Simulation summary

We ran SevenNet-l3i5 (machine-learned potential) on monoclinic Ge4SOSeTe in Pm (remark: doubtful: it includes the strain energy of another functional's geometry) and found that its energy of mixing from Ge4S2SeTe and Ge4O2SeTe in the Pm structure is 30.42 meV/atom.